Simulation summary

Au at the Σ3 symmetric tilt boundary with (112) boundary plane and [1-10] tilt axis in fcc Cu, 0.63 nm² per solute atom by DFT (r2SCAN) (remark: this method missed its lab check) -> ΔE_seg for the most stable segregation site, bulk Cu substitutional reference (negative = attractive) -0.23 eV
interfacial Co at coincident Cu(111)/w-AlN(0001) (Al-terminated), on the most open Cu position, 1 solute per 0.72 nm², 13:9 surface-cell ratio, 13.9° in-plane rotation, AlN under -2.2% and -2.2% strain by DFT (r2SCAN) (remark: not checked against measurements; an idealized interface, with no sites tried inside the AlN) -> segregation energy from substitutional solution in bulk copper (negative when the solute is bound) 0.04 eV
Ru at the coincidence interface of Cu(111) with O-terminated α-Al2O3(0001), substituting on the most compressed Cu site, one solute atom per 0.72 nm², matched at 13:4 surface cells, rotated by 13.9°, Al2O3 strained by -4.2% and -4.2% by DFT (r2SCAN) (remark: not checked against measurements; an idealized interface, with no sites tried inside the Al2O3; the host has moments that may be an artifact) -> segregation energy from substitutional solution in bulk copper (negative when the solute is bound) -0.84 eV
Sb at the coincidence interface of Cu(111) with bcc Ta(110), substituting on the most compressed Cu site, one solute atom per 0.78 nm², matched at 14:10 surface cells, rotated by 10.2°, Ta strained by 3.1% and -2.7% by DFT (r2SCAN) (remark: not checked against measurements; an idealized interface, with no sites tried inside the Ta) -> segregation energy from substitutional solution in bulk copper (negative when the solute is bound) 0.12 eV